Computed values

compound	case	method	remark	molecular adsorption energy (negative if bound) [eV]
a-SiO2 with a Si-CH3 coverage of 4.1 nm⁻²	RuO4 adsorbed, A = 1.45 nm² per cell	HSE06-D3(BJ)//r²SCAN+rVV10	not checked against measurements; a lower, reacted state exists; one patch of a glass that a learned potential made; the slab may have a lower form	-0.65
clean Ru(0001) surface	HfCl4 adsorbed on a full inhibitor layer of HCOOH (bound by HCOOH → CHO2* + ½ H2; 7.6 per nm²), A = 1.57 nm² per cell	optB88-vdW//r²SCAN+rVV10	not checked against measurements	-0.86
clean W(110) surface	tetrakis(dimethylamido)zirconium adsorbed on a full inhibitor layer of acetylacetone (enol) (bound by Hacac → C5H7O2* + ½ H2; 2.7 per nm²), A = 1.48 nm² per cell	rev-vdW-DF2//r²SCAN+rVV10	not checked against measurements	-0.65
bare Cu(111)	bis(cyclopentadienyl)ruthenium adsorbed on a full inhibitor layer of butanethiol (bound by BuSH → C4H9S* + ½ H2; 6.1 per nm²), less one molecule per cell,, 1.48 nm² cell	optB88-vdW//r²SCAN+rVV10	not checked against measurements	-0.47
clean Mo(110) surface	H2 adsorbed on a full inhibitor layer of aniline (bound by aniline → C6H6N* + ½ H2; 2.6 per nm²), A = 1.54 nm² per cell	optB88-vdW//r²SCAN+rVV10	r2SCAN+rVV10 missed its lab check on layers' densities and losses	-0.08
clean Co(0001) surface	WCl5 adsorbed, A = 0.84 nm² per cell	RPBE//r²SCAN+rVV10	not checked against measurements; its electronic state is in doubt	-1.55
β-Si3N4(0001) slab carrying 6.0 OH and 6.0 NH surface groups per nm²	tetrakis(dimethylamido)hafnium adsorbed on a full inhibitor layer of (dimethylamino)trimethylsilane (bound by SiMe3(NMe2) + H* → SiC3H9* + C2H7N; 2.0 per nm²), A = 1.50 nm² per cell	r²SCAN+rVV10	not checked against measurements; the slab has a lower form	-0.55
pristine (100) surface of TiN	methanesulfonic acid adsorbed, A = 1.16 nm² per cell	r²SCAN+rVV10	not checked against measurements	-0.97